When a free-standing (101) film of 4 cation layers cut from polar orthorhombic (Pca21) ZrO2 (polar axis c, with 1 × (OH⁻ added on the positive face and H⁺ added on the negative face) per 37 Å² cell) is calculated with HSE06 on r2SCAN+rVV10 geometries (remark: this method missed its lab check; sensitive to the arrangement of H; the k-mesh can miss a band edge), the ionisation energy (from the bulk band edge, polarization's positive face) is 7.06 eV and the ionisation energy (from the bulk band edge, polarization's negative face) is 7.24 eV.
We ran r2SCAN+rVV10 on a free-standing (001) film of 6 cation layers cut from monoclinic (P21/c) Hf0.5Zr0.5O2 (Hf and Zr in alternate planes, with 2 × (O replaced by NH) on each face per 27 Å² cell) (remark: not checked against measurements; sensitive to the arrangement of H; the k-mesh can miss a band edge) and found that its ionisation energy (face with the higher vacuum level) is 5.94 eV, its ionisation energy (face with the lower vacuum level) is 5.52 eV, its electron affinity (face with the higher vacuum level) is 2.42 eV, its electron affinity (face with the lower vacuum level) is 2.00 eV and its computed band gap (counting any surface states) is 3.5 eV.
When a freestanding (011)-oriented monoclinic HfO$_{2}$ (P21/c) thin film with a thickness of 8 cation layers (double-sided HCl adsorption, 3 per side per 37 Å² cell) is calculated with one-shot HSE06 on r2SCAN+rVV10 orbitals and geometries (remark: this method missed its lab check; some molecules are loosely bound and turn easily; sensitive to the arrangement of H; the k-mesh can miss a band edge), the ionisation energy (from the bulk band edge, mean of both faces) is 9.51 eV.
We ran one-shot HSE06 on r2SCAN+rVV10 orbitals and geometries on an unsupported ultrathin film of alpha-phase Al$_{2}$O$_{3}$ (corundum, R-3c) consisting of 8 cation layers parallel to (0001) (indexed in a 4.8 × 4.8 × 13.0 Å basis, double-sided H$_{2}$O adsorption, 3 per side per 20 Å² cell) (remark: not checked against measurements; sensitive to the arrangement of H; the k-mesh can miss a band edge) and found that its ionisation energy (mean of both faces) is 6.34 eV.